Relaxed structures from a DFT study of an adatom of Ni on free-standing monolayer GeSe (puckered)

They can include metastable forms and reference structures, such as a clean host or a free molecule. Learned potentials proposed many of the starting structures, and made any amorphous part.

A slab (Ge50NiSe50, charge +1, net moment 1 μB), relaxed in r2SCAN+rVV10:
101
Lattice="18.8253 0 0 0 23.1651 0 0 0 19" pbc="T T F"
Se 2.024 21.377 7.768
Se 16.8 21.378 7.768
Ge 3.866 0.037 7.953
Ge 7.578 0.02 8.019
Ge 11.245 0.021 8.019
Ge 14.958 0.038 7.953
Ge 7.544 18.443 7.981
Ge 11.281 18.442 7.98
Ge 3.789 18.51 8.001
Ge 15.036 18.51 8.001
Ge 0 18.642 8.046
Ge 7.506 4.642 8.149
Ge 11.318 4.642 8.149
Ge 7.529 9.195 8.143
Ge 11.296 9.195 8.144
Ge -0.001 13.838 8.077
Ge 3.747 13.836 8.082
Ge 7.517 13.849 8.114
Ge 11.308 13.849 8.113
Ge 15.077 13.835 8.082
Se 5.711 21.448 8.106
Se 9.412 21.427 8.146
Se 13.112 21.45 8.105
Se 5.63 2.866 8.227
Se 9.412 2.935 8.21
Se 13.194 2.865 8.227
Ge 0 4.513 8.19
Ge 3.699 4.542 8.155
Ge 15.125 4.541 8.155
Ge 0 9.201 8.165
Ge 3.743 9.202 8.159
Ge 15.081 9.202 8.159
Se 5.638 16.748 8.164
Se 9.412 16.706 8.161
Se 13.187 16.748 8.164
Se 1.854 16.874 8.197
Se 16.97 16.875 8.197
Se 1.872 7.468 8.322
Se 5.637 7.476 8.285
Se 9.413 7.453 8.299
Se 13.188 7.476 8.286
Se 16.953 7.468 8.322
Se 1.872 12.111 8.27
Se 5.633 12.12 8.269
Se 9.412 12.135 8.271
Se 13.192 12.119 8.269
Se 16.953 12.111 8.27
Se 1.845 2.758 8.35
Se 16.98 2.757 8.351
Ge -0.001 22.904 8.393
Ge 2.175 21.055 10.209
Ge 16.648 21.059 10.208
Se 7.55 19.067 10.436
Se 11.275 19.067 10.435
Se 3.749 0.414 10.487
Se 15.075 0.413 10.487
Se 7.554 0.565 10.496
Se 11.269 0.566 10.497
Se -0.001 14.513 10.518
Se 3.736 14.502 10.526
Se 15.088 14.501 10.526
Se 3.809 19.18 10.472
Se 15.015 19.183 10.471
Se 0.001 19.349 10.478
Se 0 5.117 10.638
Se 7.512 5.146 10.621
Se 11.313 5.145 10.621
Se 3.765 5.152 10.608
Se 15.06 5.152 10.608
Se 0 9.813 10.617
Se 3.758 9.811 10.61
Se 7.526 9.809 10.594
Se 11.299 9.809 10.594
Se 15.067 9.81 10.611
Se 7.513 14.478 10.565
Se 11.312 14.477 10.564
Ge 5.629 16.213 10.634
Ge 9.413 16.194 10.644
Ge 13.196 16.212 10.634
Ge 9.412 20.798 10.598
Ge 5.759 20.857 10.571
Ge 13.065 20.859 10.569
Ni -0.002 21.725 10.577
Ge 5.649 2.225 10.656
Ge 13.175 2.224 10.655
Ge 9.411 2.325 10.658
Ge 5.634 6.895 10.742
Ge 13.191 6.894 10.742
Ge 1.878 11.544 10.739
Ge 5.642 11.539 10.732
Ge 9.412 11.539 10.729
Ge 13.183 11.539 10.732
Ge 16.947 11.544 10.739
Ge 1.874 16.24 10.654
Ge 16.95 16.24 10.653
Ge 2.015 2.26 10.816
Ge 16.81 2.259 10.817
Ge 1.875 6.868 10.776
Ge 9.413 6.87 10.759
Ge 16.949 6.867 10.776
Se 0 0.7 11.232

A slab (Ge50NiSe50, charge +1, net moment 1 μB), relaxed in r2SCAN+rVV10:
101
Lattice="18.8253 0 0 0 23.1651 0 0 0 19" pbc="T T F"
Se 1.948 21.44 7.937
Ge 18.786 23.109 7.941
Ge 3.869 0.032 7.979
Ge 7.593 0.007 8.036
Se 16.883 21.368 8.015
Ge 14.994 23.142 8.017
Ge 11.281 23.153 8.048
Ge 7.533 18.435 8.076
Ge 11.286 18.425 8.085
Ge 3.764 18.49 8.108
Ge 15.045 18.461 8.133
Se 5.708 21.44 8.135
Se 5.643 2.871 8.227
Se 9.423 2.93 8.222
Se 13.186 2.894 8.249
Ge -0.002 4.579 8.196
Ge 3.743 4.591 8.162
Ge 7.528 4.641 8.164
Ge 15.076 4.61 8.175
Ge 11.315 4.656 8.164
Ge 0.001 9.222 8.245
Ge 3.753 9.218 8.239
Ge 7.52 9.208 8.227
Ge 11.293 9.21 8.228
Ge 15.074 9.223 8.238
Ge 3.748 13.84 8.224
Ge 7.512 13.839 8.217
Ge 11.294 13.835 8.215
Ge 15.069 13.833 8.215
Ge 0.002 13.854 8.239
Se 9.425 21.411 8.196
Se 13.143 21.404 8.181
Se 1.874 2.825 8.309
Se 16.944 2.845 8.318
Se 9.404 16.703 8.276
Se 13.183 16.719 8.296
Se 5.618 16.753 8.309
Se 1.877 7.486 8.37
Se 5.635 7.482 8.359
Se 9.405 7.471 8.354
Se 13.187 7.492 8.358
Se 16.95 7.487 8.371
Se 1.871 12.118 8.399
Se 5.63 12.115 8.378
Se 9.4 12.12 8.376
Se 13.181 12.11 8.369
Se 16.957 12.12 8.397
Se 1.857 16.841 8.388
Se 16.975 16.828 8.376
Ge 0.001 18.615 8.351
Ge 2.199 21.145 10.366
Se 3.773 0.432 10.502
Se 15.04 0.473 10.509
Se 18.811 0.491 10.46
Se 7.56 0.581 10.509
Se 11.283 0.571 10.513
Se 7.547 19.1 10.516
Se 11.275 19.084 10.529
Se 3.789 19.262 10.549
Ge 16.765 20.879 10.454
Se 3.758 5.121 10.628
Se 7.516 5.123 10.645
Se 11.305 5.146 10.644
Se 15.066 5.139 10.644
Se 14.991 19.147 10.593
Ge 5.771 20.905 10.612
Ge 1.938 2.194 10.737
Ge 16.86 2.215 10.749
Ge 5.679 2.263 10.657
Ge 9.433 2.325 10.67
Ge 13.17 2.261 10.687
Se 0.003 5.129 10.651
Se 0 9.788 10.707
Se 3.76 9.79 10.7
Se 7.522 9.785 10.685
Se 11.29 9.789 10.686
Se 15.062 9.796 10.698
Se 0.004 14.494 10.694
Se 3.756 14.464 10.676
Se 7.51 14.47 10.67
Se 11.289 14.456 10.668
Se 15.06 14.454 10.665
Ge 9.421 20.822 10.659
Ge 13.084 20.862 10.655
Ge 1.883 6.862 10.814
Ge 5.634 6.86 10.805
Ge 9.407 6.862 10.805
Ge 13.187 6.879 10.808
Ge 16.949 6.869 10.818
Ge 5.642 11.518 10.837
Ge 9.404 11.516 10.833
Ge 13.175 11.522 10.829
Ge 1.894 16.209 10.841
Ge 5.631 16.193 10.781
Ge 9.405 16.188 10.757
Ge 13.177 16.176 10.769
Ge 16.925 16.195 10.833
Se 18.724 19.154 10.834
Ge 1.879 11.519 10.857
Ge 16.947 11.521 10.855
Ni 0.084 21.45 11.063

A slab (Ge50NiSe50, charge +1, net moment 1 μB), relaxed in r2SCAN+rVV10:
101
Lattice="18.8253 0 0 0 23.1651 0 0 0 19" pbc="T T F"
Se 16.959 21.388 7.942
Ge 3.774 18.449 8.014
Ge 7.524 18.437 8.009
Ge 0.006 18.483 8.02
Ge 11.279 18.467 8.023
Ge 15.066 18.509 8.022
Se 13.102 21.362 7.986
Ge 0.076 23.116 7.955
Ge 7.522 23.137 8.01
Ge 11.229 23.146 7.984
Ge 14.989 23.086 7.984
Ge 3.811 23.16 8.008
Ge 3.767 4.636 8.095
Ge 11.308 4.616 8.099
Ge 15.076 4.562 8.132
Ge 18.784 4.57 8.115
Ge 7.537 4.663 8.072
Ge 3.756 9.211 8.099
Ge 7.535 9.203 8.107
Ge 11.311 9.209 8.103
Ge 15.06 9.211 8.115
Ge 18.82 9.211 8.111
Ge 3.757 13.836 8.089
Ge 7.532 13.844 8.09
Ge 11.306 13.839 8.086
Ge 15.065 13.826 8.075
Ge 18.816 13.826 8.077
Se 1.94 21.394 8.094
Se 1.874 2.879 8.23
Se 5.657 2.922 8.169
Se 9.406 2.914 8.171
Se 13.182 2.852 8.248
Se 1.876 7.475 8.243
Se 5.639 7.476 8.241
Se 9.426 7.477 8.242
Se 1.874 12.11 8.239
Se 5.643 12.116 8.239
Se 9.421 12.12 8.242
Se 13.183 12.108 8.241
Se 16.94 12.098 8.239
Se 5.643 16.712 8.182
Se 9.41 16.717 8.175
Se 1.862 16.754 8.205
Se 13.205 16.789 8.213
Se 16.938 16.789 8.203
Se 5.65 21.41 8.164
Se 9.389 21.4 8.153
Se 16.925 2.789 8.34
Se 13.186 7.474 8.261
Se 16.941 7.482 8.26
Ge 16.984 20.849 10.354
Se 14.759 0.289 10.501
Se 0.18 0.442 10.477
Se 3.809 0.603 10.479
Se 7.527 0.563 10.467
Se 11.238 0.56 10.467
Se 3.751 14.449 10.545
Se 7.532 14.446 10.544
Se 15.068 14.449 10.529
Se 18.812 14.448 10.532
Se 11.312 14.465 10.539
Se 3.773 19.067 10.464
Se 7.522 19.059 10.464
Se 11.281 19.075 10.47
Se 15.091 19.242 10.486
Se 18.82 19.179 10.485
Ge 13.118 20.892 10.459
Ge 5.696 2.321 10.621
Ge 9.378 2.3 10.619
Se 3.758 5.155 10.569
Se 7.535 5.181 10.55
Se 11.302 5.152 10.568
Se 15.063 5.164 10.574
Se 18.82 5.171 10.565
Se 0 9.797 10.568
Se 3.761 9.799 10.556
Se 7.532 9.797 10.562
Se 11.299 9.801 10.56
Se 15.06 9.799 10.572
Ge 9.414 16.185 10.647
Ge 1.953 20.85 10.565
Ge 5.658 20.79 10.621
Ge 9.391 20.79 10.614
Ge 13.092 2.286 10.689
Ge 2.01 2.378 10.674
Ge 1.88 6.904 10.699
Ge 5.652 6.901 10.698
Ge 9.424 6.901 10.701
Ge 13.179 6.894 10.719
Ge 16.935 6.907 10.715
Ge 1.88 11.528 10.701
Ge 5.646 11.527 10.697
Ge 9.416 11.529 10.7
Ge 13.179 11.53 10.704
Ge 16.943 11.525 10.704
Ge 1.871 16.168 10.67
Ge 5.646 16.172 10.655
Ge 13.193 16.18 10.675
Ge 16.94 16.174 10.668
Ge 17.161 2.255 10.762
Ni 16.84 23.061 11.058

A slab (Ge50NiSe50, charge +2), relaxed in HSE06:
101
Lattice="18.9911 0 0 0 23.0254 0 0 0 19" pbc="T T F"
Ge 18.939 0.006 7.922
Se 1.973 21.385 7.947
Se 17.025 21.256 8.026
Ge 15.116 0.036 8.105
Ge 3.93 0.137 8.084
Ge 7.695 0.116 8.165
Ge 11.38 0.063 8.171
Se 5.787 21.411 8.204
Se 5.668 2.842 8.292
Se 9.524 2.955 8.314
Ge 3.766 4.611 8.289
Ge 18.985 4.626 8.335
Ge 15.202 4.656 8.322
Ge 3.79 18.429 8.26
Ge 7.6 18.379 8.262
Ge 11.39 18.368 8.278
Ge 15.19 18.363 8.276
Se 13.253 21.324 8.261
Se 9.511 21.353 8.336
Se 1.883 2.844 8.394
Se 13.328 2.9 8.369
Se 17.087 2.89 8.403
Ge 7.601 4.641 8.358
Ge 11.447 4.679 8.357
Ge 7.597 9.122 8.446
Ge 0.002 9.208 8.43
Ge 3.807 9.182 8.447
Ge 15.192 9.198 8.445
Ge 0.004 13.749 8.423
Ge 15.174 13.724 8.415
Ge 3.802 13.753 8.43
Ge 7.583 13.78 8.45
Ge 11.388 13.767 8.448
Ge 0.009 18.461 8.402
Se 13.286 7.441 8.534
Se 1.899 7.462 8.516
Se 17.095 7.465 8.521
Ge 11.355 9.121 8.46
Se 9.489 16.647 8.492
Se 5.649 16.72 8.546
Se 13.314 16.666 8.524
Se 17.114 16.705 8.528
Se 9.463 7.328 8.573
Se 5.694 7.413 8.553
Se 1.903 12.026 8.593
Se 5.702 12.035 8.603
Se 13.263 12.005 8.594
Se 17.094 12.022 8.586
Se 9.482 12.067 8.625
Se 1.903 16.738 8.555
Se 18.95 0.518 10.442
Ge 16.98 20.717 10.413
Ge 2.238 21.191 10.356
Se 3.697 0.33 10.637
Se 15.222 0.447 10.603
Se 11.409 0.613 10.649
Se 7.637 0.681 10.656
Ge 5.791 2.377 10.72
Se 7.602 19.092 10.686
Se 11.397 19.072 10.709
Se 15.16 19.179 10.747
Se 3.797 19.364 10.688
Ge 5.856 20.946 10.694
Ge 13.192 20.893 10.748
Ge 1.915 2.192 10.81
Ge 16.996 2.248 10.822
Ge 13.331 2.27 10.805
Ge 9.567 2.404 10.77
Se 0.002 5.107 10.8
Se 3.767 5.073 10.77
Se 15.211 5.115 10.806
Ge 9.511 20.802 10.812
Se 7.533 4.958 10.873
Se 11.424 5.066 10.86
Se 0.002 9.711 10.905
Se 3.801 9.706 10.916
Se 7.594 9.691 10.906
Se 11.366 9.676 10.921
Se 15.188 9.708 10.917
Se 0.005 14.398 10.878
Se 3.792 14.381 10.886
Se 7.574 14.431 10.901
Se 11.392 14.411 10.9
Se 15.19 14.353 10.866
Se 18.872 19.064 10.882
Ge 9.476 6.733 11.018
Ge 1.892 6.844 10.96
Ge 5.665 6.776 10.996
Ge 13.314 6.846 10.989
Ge 17.105 6.858 10.97
Ge 1.909 16.111 11.02
Ge 5.669 16.128 11.021
Ge 13.309 16.097 11
Ge 17.072 16.092 11.001
Ge 9.49 16.153 10.977
Ni 0.081 21.348 11.047
Ge 1.903 11.441 11.058
Ge 5.703 11.432 11.062
Ge 9.48 11.423 11.078
Ge 13.27 11.42 11.056
Ge 17.093 11.442 11.053

A slab (Ge50NiSe50, charge +2, net moment 2 μB), relaxed in HSE06:
101
Lattice="18.9911 0 0 0 23.0254 0 0 0 19" pbc="T T F"
Ge 0.01 0.02 7.805
Ge 7.596 0.024 7.85
Ge 15.182 0.02 7.805
Se 17.091 2.969 7.827
Ge 0.035 4.687 7.821
Ge 15.157 4.687 7.822
Ge 0.007 13.713 7.848
Ge 15.183 13.713 7.848
Ge 0.009 18.302 7.771
Ge 15.182 18.302 7.771
Se 17.091 21.253 7.782
Ge 3.829 0.072 7.852
Ge 11.363 0.071 7.853
Ge 3.817 4.603 7.877
Ge 7.597 4.636 7.878
Ge 11.377 4.603 7.878
Ge 7.596 9.114 7.911
Ge 0.017 9.188 7.868
Ge 3.818 9.166 7.888
Ge 11.374 9.167 7.889
Ge 15.175 9.188 7.869
Ge 3.817 13.744 7.885
Ge 11.374 13.744 7.885
Ge 7.595 13.768 7.894
Ge 3.791 18.403 7.854
Ge 7.595 18.428 7.877
Ge 11.399 18.403 7.854
Se 1.901 21.357 7.947
Se 13.292 21.357 7.947
Se 1.879 2.864 7.96
Se 5.71 2.881 7.956
Se 9.484 2.88 7.957
Se 13.313 2.864 7.962
Se 1.918 7.44 7.983
Se 5.687 7.383 8.007
Se 9.505 7.384 8.007
Se 13.274 7.44 7.983
Se 17.091 7.457 7.953
Se 1.922 12.006 8
Se 5.715 12.024 8.044
Se 9.475 12.024 8.044
Se 13.269 12.005 8
Se 17.091 11.988 7.983
Se 1.904 16.635 8
Se 13.287 16.635 8.001
Se 17.091 16.607 7.965
Se 5.69 16.7 8.029
Se 9.5 16.7 8.029
Se 5.682 21.331 7.991
Se 9.51 21.331 7.99
Ge 17.092 20.488 10.085
Se 7.596 0.583 10.315
Se 3.804 0.656 10.326
Se 11.389 0.654 10.327
Se 15.247 0.669 10.293
Se 18.938 0.67 10.292
Ge 17.091 2.562 10.273
Se 15.204 5.177 10.298
Se 18.979 5.177 10.297
Se 0.007 9.712 10.338
Se 15.185 9.712 10.338
Se -0.002 14.296 10.314
Se 3.8 14.345 10.348
Se 11.39 14.345 10.348
Se 15.193 14.296 10.314
Se -0.001 18.993 10.263
Se 3.76 19.039 10.311
Se 7.595 19.033 10.335
Se 11.431 19.039 10.311
Se 15.193 18.993 10.264
Ge 5.749 2.353 10.426
Ge 9.445 2.352 10.427
Ge 2.055 2.493 10.417
Ge 13.138 2.49 10.419
Se 3.771 5.089 10.364
Se 7.596 5.134 10.365
Se 11.422 5.091 10.364
Ge 1.904 6.89 10.443
Ge 13.288 6.891 10.443
Ge 17.092 6.938 10.415
Se 3.807 9.712 10.355
Se 7.595 9.674 10.375
Se 11.384 9.712 10.356
Se 7.595 14.386 10.351
Ge 17.091 16.006 10.443
Ge 1.916 20.787 10.397
Ge 13.275 20.787 10.398
Ge 5.694 6.853 10.469
Ge 9.499 6.854 10.47
Ge 1.908 11.447 10.468
Ge 5.709 11.43 10.504
Ge 9.481 11.43 10.504
Ge 13.284 11.447 10.468
Ge 17.091 11.442 10.455
Ge 1.888 16.031 10.466
Ge 13.302 16.03 10.467
Ge 5.69 16.1 10.49
Ge 9.5 16.1 10.49
Ge 5.695 20.76 10.452
Ge 9.496 20.76 10.452
Ni 17.093 22.526 11.229

A slab (Ge50NiSe50), relaxed in HSE06:
101
Lattice="18.9911 0 0 0 23.0254 0 0 0 19" pbc="T T F"
Ge 3.896 0.007 7.935
Ge 15.098 0.004 7.934
Ge 3.772 9.158 7.95
Ge 7.581 9.185 7.932
Ge 11.412 9.186 7.932
Ge 0.001 13.793 7.928
Ge 3.768 13.791 7.922
Ge 7.587 13.76 7.916
Ge 11.405 13.76 7.916
Ge 15.225 13.791 7.922
Ge 7.613 18.304 7.877
Ge 11.379 18.304 7.877
Se 2.059 21.218 7.866
Se 16.934 21.215 7.868
Ge 0.001 4.49 8.042
Ge 3.746 4.523 8.009
Ge 15.247 4.524 8.009
Ge 7.594 4.614 7.975
Ge 11.4 4.614 7.974
Ge 0.001 9.153 7.969
Ge 15.221 9.159 7.95
Se 9.496 12.016 8.007
Se 5.656 12.058 8.037
Se 13.337 12.058 8.038
Se 5.713 16.592 7.989
Se 9.496 16.568 8.002
Se 13.278 16.591 7.987
Ge 3.838 18.398 7.958
Ge 15.154 18.396 7.957
Ge 0.001 18.595 8.03
Ge 7.625 23.007 7.969
Ge 11.369 23.006 7.969
Se 5.702 2.861 8.096
Se 9.497 2.89 8.091
Se 13.291 2.861 8.096
Se 1.887 7.418 8.108
Se 5.683 7.44 8.06
Se 13.31 7.441 8.059
Se 17.106 7.419 8.108
Se 9.496 7.467 8.057
Se 1.883 12.052 8.062
Se 17.11 12.052 8.062
Se 1.851 16.793 8.098
Se 17.142 16.792 8.096
Se 5.75 21.275 8.098
Se 9.497 21.268 8.07
Se 13.243 21.273 8.098
Se 1.874 2.751 8.224
Se 17.118 2.752 8.223
Ge 0 22.746 8.368
Se 7.639 18.871 10.343
Se 11.354 18.871 10.343
Ge 2.219 20.898 10.334
Ge 16.782 20.884 10.336
Se 3.832 0.515 10.436
Se 15.161 0.514 10.434
Se 7.626 0.565 10.424
Se 11.368 0.563 10.424
Se 7.597 5.186 10.428
Se 11.396 5.186 10.427
Se 0.001 9.756 10.418
Se 3.787 9.754 10.399
Se 7.581 9.769 10.382
Se 11.411 9.769 10.382
Se 15.206 9.754 10.399
Se 7.59 14.304 10.371
Se 11.401 14.303 10.371
Se 0.001 14.39 10.376
Se 3.77 14.395 10.374
Se 15.222 14.395 10.373
Se 3.906 18.873 10.422
Se 15.084 18.868 10.422
Ge 5.735 2.277 10.543
Ge 9.498 2.314 10.546
Ge 13.26 2.275 10.544
Se 0.001 5.127 10.479
Se 3.809 5.16 10.451
Se 15.184 5.16 10.45
Ge 5.694 6.912 10.52
Ge 9.497 6.92 10.52
Ge 13.299 6.913 10.52
Ge 1.894 11.488 10.52
Ge 5.68 11.494 10.496
Ge 9.496 11.5 10.467
Ge 13.312 11.494 10.496
Ge 17.099 11.488 10.52
Ge 9.496 16.015 10.473
Ge 1.892 16.128 10.529
Ge 5.701 16.09 10.453
Ge 13.291 16.089 10.452
Ge 17.101 16.128 10.527
Se 18.988 19.262 10.471
Ge 5.784 20.602 10.545
Ge 9.497 20.615 10.505
Ge 13.21 20.601 10.544
Ge 1.897 6.87 10.569
Ge 17.095 6.871 10.569
Ni 0.006 21.658 10.551
Ge 2.037 2.324 10.702
Ge 16.954 2.323 10.7
Se 0 0.782 11.134

A slab (Ge50NiSe50, net moment 2 μB), relaxed in HSE06:
101
Lattice="18.9911 0 0 0 23.0254 0 0 0 19" pbc="T T F"
Ge -0.001 18.193 7.363
Se 1.938 21.174 7.431
Se 17.062 21.192 7.447
Ge 0 13.714 7.635
Se 1.956 16.563 7.639
Se 17.035 16.564 7.642
Ge 15.207 0 7.737
Ge 3.826 13.725 7.656
Ge 15.166 13.724 7.657
Ge 7.599 13.79 7.721
Ge 11.396 13.789 7.721
Ge 3.796 18.39 7.651
Ge 7.6 18.41 7.694
Ge 11.397 18.415 7.698
Ge 15.201 18.399 7.66
Ge 3.786 23.013 7.727
Ge 7.622 9.121 7.8
Ge 11.368 9.12 7.8
Ge 0 9.163 7.804
Ge 3.812 9.153 7.807
Ge 15.179 9.152 7.807
Se 1.915 12.001 7.804
Se 5.735 12.016 7.843
Se 13.259 12.014 7.845
Se 17.076 12 7.805
Se 5.7 16.676 7.787
Se 9.5 16.675 7.797
Se 13.299 16.685 7.794
Se 5.691 21.292 7.821
Se 13.305 21.298 7.825
Ge 7.6 23.02 7.809
Ge 11.393 23.022 7.811
Ge 7.562 4.526 7.932
Ge 11.425 4.528 7.932
Se 9.498 12.074 7.865
Se 9.497 21.283 7.862
Se 9.494 2.816 8.026
Ge 3.726 4.52 7.977
Ge 15.263 4.521 7.976
Ge 0 4.564 8.033
Se 1.903 7.442 7.987
Se 5.712 7.416 7.96
Se 9.494 7.366 7.993
Se 13.278 7.416 7.958
Se 17.088 7.441 7.987
Se 5.642 2.801 8.073
Se 13.345 2.803 8.074
Ge 0.012 22.738 8.059
Se 1.834 2.812 8.297
Se 17.156 2.812 8.294
Se 0.001 18.796 9.795
Ge 1.69 20.652 9.822
Ge 17.319 20.671 9.837
Se 0.001 14.346 10.068
Se 3.801 14.355 10.098
Se 15.192 14.355 10.099
Ge 1.903 16.075 10.122
Ge 17.089 16.075 10.124
Se 3.702 19.006 10.115
Se 15.3 19.02 10.122
Se 3.694 0.34 10.238
Se 15.29 0.351 10.248
Se 0 9.807 10.238
Se 3.815 9.794 10.243
Se 7.614 9.78 10.236
Se 11.377 9.778 10.237
Se 15.177 9.792 10.244
Se 7.59 14.409 10.168
Se 11.406 14.41 10.168
Ge 5.675 16.121 10.24
Ge 13.32 16.122 10.246
Se 7.57 18.947 10.15
Se 11.426 18.95 10.154
Se 7.588 0.434 10.294
Se 11.399 0.436 10.296
Ge 1.912 11.531 10.284
Ge 5.723 11.516 10.312
Ge 9.496 11.519 10.327
Ge 13.269 11.513 10.314
Ge 17.079 11.53 10.285
Ge 9.498 16.141 10.259
Ge 5.652 20.691 10.27
Ge 9.497 20.657 10.306
Ge 13.346 20.696 10.274
Se 7.581 5.119 10.371
Se 11.407 5.12 10.372
Se 3.816 5.247 10.395
Se 15.174 5.247 10.394
Se 0 5.255 10.444
Ge 5.736 6.929 10.432
Ge 13.253 6.929 10.43
Ge 5.61 2.065 10.483
Ge 13.372 2.073 10.486
Ge 9.493 2.183 10.46
Ge 9.494 6.833 10.462
Ge 1.918 6.983 10.467
Ge 17.072 6.983 10.467
Ni 0.03 22.381 10.463
Ge 2.142 2.405 10.768
Ge 16.845 2.413 10.765
Se 18.986 1.363 11.637

A slab (Ge50NiSe50, net moment 2 μB), relaxed in HSE06:
101
Lattice="18.9911 0 0 0 23.0254 0 0 0 19" pbc="T T F"
Ge -0.002 18.19 7.366
Se 1.938 21.167 7.437
Se 17.06 21.187 7.454
Ge -0.002 13.713 7.629
Ge 3.826 13.722 7.647
Ge 15.164 13.722 7.649
Se 1.954 16.559 7.639
Se 17.034 16.561 7.642
Ge 15.203 -0.001 7.739
Ge 7.599 13.784 7.711
Ge 11.395 13.783 7.711
Ge 3.796 18.386 7.651
Ge 7.6 18.407 7.693
Ge 11.397 18.412 7.697
Ge 15.201 18.396 7.659
Ge 3.786 23.009 7.729
Ge 3.811 9.146 7.799
Ge 7.621 9.115 7.793
Ge 11.367 9.114 7.793
Ge 15.178 9.145 7.799
Ge -0.002 9.156 7.795
Se 1.914 11.998 7.793
Se 5.734 12.011 7.832
Se 13.258 12.009 7.834
Se 17.075 11.998 7.794
Se 5.7 16.672 7.782
Se 9.499 16.673 7.794
Se 13.298 16.681 7.789
Se 5.691 21.289 7.824
Se 13.303 21.296 7.829
Ge 7.6 23.019 7.815
Ge 11.391 23.021 7.817
Ge 7.561 4.521 7.931
Ge 11.422 4.522 7.931
Se 9.497 12.066 7.855
Se 9.496 21.282 7.866
Se 9.492 2.81 8.029
Ge 3.726 4.516 7.977
Ge 15.261 4.516 7.977
Ge -0.001 4.56 8.032
Se 1.901 7.435 7.98
Se 5.711 7.411 7.954
Se 9.493 7.361 7.987
Se 13.278 7.409 7.952
Se 17.087 7.433 7.98
Se 5.642 2.796 8.076
Se 13.342 2.799 8.075
Ge 0.013 22.73 8.065
Se 1.834 2.808 8.295
Se 17.155 2.806 8.293
Se -0.001 18.788 9.8
Ge 1.691 20.642 9.829
Ge 17.318 20.662 9.842
Se -0.001 14.336 10.065
Se 3.802 14.347 10.09
Se 15.189 14.346 10.092
Ge 1.903 16.066 10.121
Ge 17.087 16.067 10.124
Se 3.704 18.995 10.116
Se 15.297 19.01 10.123
Se 3.694 0.335 10.24
Se 15.287 0.35 10.25
Se -0.001 9.805 10.227
Se 3.813 9.792 10.233
Se 7.613 9.777 10.228
Se 11.377 9.774 10.229
Se 15.176 9.789 10.234
Se 7.59 14.4 10.159
Se 11.405 14.402 10.158
Ge 5.675 16.113 10.234
Ge 13.319 16.115 10.24
Se 7.57 18.939 10.152
Se 11.425 18.943 10.155
Se 7.587 0.43 10.301
Se 11.397 0.433 10.302
Ge 1.91 11.529 10.272
Ge 5.722 11.513 10.301
Ge 9.496 11.515 10.318
Ge 13.268 11.51 10.303
Ge 17.078 11.527 10.274
Ge 9.498 16.132 10.254
Ge 9.496 20.65 10.308
Ge 5.651 20.681 10.272
Ge 13.345 20.688 10.276
Se 7.579 5.119 10.37
Se 11.406 5.12 10.369
Se 3.814 5.247 10.393
Se 15.173 5.246 10.393
Se -0.002 5.253 10.443
Ge 5.734 6.928 10.427
Ge 13.252 6.928 10.425
Ge 5.609 2.061 10.486
Ge 13.368 2.072 10.488
Ge 9.491 2.179 10.464
Ge 9.492 6.832 10.457
Ge 1.917 6.981 10.461
Ge 17.071 6.981 10.462
Ni 0.031 22.37 10.47
Ge 2.14 2.403 10.767
Ge 16.842 2.411 10.764
Se 18.984 1.358 11.634

A slab (Ge50NiSe50), relaxed in HSE06:
101
Lattice="18.9911 0 0 0 23.0254 0 0 0 19" pbc="T T F"
Se 1.959 21.086 7.449
Ge 18.947 18.181 7.523
Ge 3.793 18.344 7.72
Ge 3.81 13.694 7.752
Ge 18.975 13.718 7.768
Ge 7.587 13.767 7.822
Ge 11.386 13.803 7.847
Ge 15.147 13.753 7.811
Se 17.02 16.539 7.793
Se 1.935 16.557 7.77
Ge 7.593 18.412 7.821
Ge 11.393 18.423 7.85
Ge 3.78 22.953 7.776
Ge 7.636 0.005 7.918
Ge 7.613 9.126 7.902
Ge 11.353 9.122 7.914
Ge 3.793 9.151 7.908
Ge 15.159 9.153 7.929
Ge 18.963 9.159 7.914
Se 1.894 11.984 7.908
Se 5.722 11.988 7.931
Se 17.054 12.017 7.935
Se 5.696 16.661 7.917
Se 9.484 16.683 7.928
Se 13.294 16.698 7.924
Ge 15.206 18.43 7.883
Se 5.722 21.289 7.889
Se 17.169 21.345 7.923
Ge 15.24 0.056 8.037
Ge 7.55 4.516 8.032
Se 13.247 12.029 7.981
Se 9.49 12.068 7.972
Se 9.523 21.288 8.008
Ge 11.445 23.01 7.991
Se 9.481 2.807 8.147
Ge 11.406 4.524 8.055
Ge 15.224 4.52 8.087
Ge 3.735 4.559 8.065
Ge 18.959 4.59 8.13
Se 1.877 7.436 8.08
Se 5.701 7.424 8.053
Se 9.482 7.365 8.095
Se 13.261 7.415 8.068
Se 17.062 7.434 8.106
Se 13.362 21.306 8.073
Se 5.624 2.8 8.167
Se 13.318 2.798 8.223
Se 1.831 2.867 8.344
Ge 0.199 22.816 8.331
Se 17.13 2.807 8.361
Ge 1.752 20.474 9.804
Se 0.015 18.755 9.97
Se 0.003 14.328 10.207
Se 3.798 14.308 10.197
Se 3.708 19.036 10.195
Se 3.645 0.316 10.287
Se 3.799 9.777 10.347
Se 7.603 9.776 10.34
Se 18.971 9.8 10.349
Se 7.577 14.373 10.275
Se 11.388 14.42 10.29
Se 15.174 14.371 10.255
Ge 1.905 16.038 10.258
Ge 17.082 16.076 10.268
Se 11.399 18.921 10.313
Se 15.293 18.924 10.332
Se 7.547 18.973 10.275
Ge 5.678 20.761 10.342
Ge 17.492 20.815 10.333
Se 7.56 0.433 10.404
Se 11.362 9.771 10.352
Se 15.159 9.792 10.366
Ge 1.896 11.518 10.389
Ge 5.706 11.503 10.404
Ge 9.484 11.517 10.435
Ge 13.25 11.512 10.444
Ge 17.063 11.528 10.409
Ge 5.668 16.061 10.364
Ge 9.481 16.128 10.385
Ge 13.309 16.162 10.379
Ge 9.504 20.657 10.449
Se 11.375 0.464 10.469
Se 15.242 0.459 10.53
Se 7.556 5.121 10.469
Se 11.379 5.131 10.493
Se 15.148 5.245 10.51
Se 3.804 5.259 10.489
Ge 5.722 6.941 10.526
Ge 13.231 6.934 10.541
Ge 13.394 20.591 10.504
Ge 5.563 2.047 10.567
Ge 9.463 2.193 10.587
Se 18.976 5.244 10.554
Ge 9.463 6.84 10.565
Ge 1.901 6.984 10.561
Ge 17.053 6.973 10.586
Ni 0.658 22.326 10.622
Ge 13.298 2.156 10.665
Ge 2.096 2.414 10.814
Ge 16.848 2.485 10.845
Se 18.961 1.265 11.551
